{"compound": "Al5NP4", "space_group": "Imm2", "system": "+1.6% axial strain in the [010] direction", "method": "PBE+D3", "electron band mass [m_0]": 0.43}
{"compound": "cesium bromide", "space_group": "Fm-3m", "system": "cell parameters taken from CsCl", "method": "PBE+D3", "electron band mass [m_0]": 0.37}
{"compound": "Ge2N2O", "space_group": "Imm2", "system": "-1.5% axial strain in the [010] direction", "method": "GLLB-SC", "electron band mass [m_0]": 0.35}
{"compound": "titanium dioxide", "space_group": "P3221", "system": "+0.8% axial strain in the [1-100] direction", "experiment": "unstrained TiO2 (anatase, I41/amd): electron mass 1 m_e (approximate)", "method": "PBEsol+U", "electron band mass [m_0]": 1.39}
{"compound": "YScGa2O6", "space_group": "R3", "system": "on the lattice of YScAl2O6", "method": "DFT-PBEsol", "electron band mass [m_0]": 0.41}
{"compound": "spinel MgGa2O4", "space_group": "Fd-3m", "system": "-1% biaxial strain in the (001) plane", "method": "mBJ", "electron band mass [m_0]": 0.39}
{"compound": "manganese(II) bromide", "space_group": "C2/m", "system": "+0.8% isotropic strain within the (001) plane", "method": "rVV10", "remark": "doubtful", "electron band mass [m_0]": 2.00}
{"compound": "tungstenite (tungsten disulfide)", "space_group": "P63/mmc", "system": "-2.25% axial strain in the [11-20] direction", "method": "DFT (LDA)", "remark": "doubtful", "electron band mass [m_0]": 0.45}
{"compound": "SnWO5", "space_group": "Pmn21", "system": "-3% axial strain in the [100] direction", "method": "DFT-PBE", "electron band mass [m_0]": 0.90}
{"compound": "Zn5Se4Te", "space_group": "I-4m2", "method": "DFT-r2SCAN", "electron band mass [m_0]": 0.12}
{"compound": "Li5InN2Te", "space_group": "P4/mmm", "method": "DFT (LDA)", "electron band mass [m_0]": 0.22}
{"compound": "CaMg2Bi2", "space_group": "P-3m1", "system": "+3% axial strain in the [0001] direction", "method": "LDA (VWN)", "electron band mass [m_0]": 0.03}
{"compound": "MgZnO2", "space_group": "P3m1", "system": "-1.5% biaxial strain in the (0001) plane", "method": "mBJ", "electron band mass [m_0]": 0.44}
{"compound": "WMoS4", "space_group": "P-6m2", "method": "LDA (VWN)", "electron band mass [m_0]": 0.53}
{"compound": "SiH", "space_group": "P-3m1", "system": "-1% isotropic strain within the (0001) plane", "method": "rev-vdW-DF2", "electron band mass [m_0]": 0.31}
{"compound": "In3GaSe3S", "space_group": "P3m1", "system": "-1.5% isotropic strain within the (0001) plane", "method": "PBE+D3(BJ)", "electron band mass [m_0]": 0.11}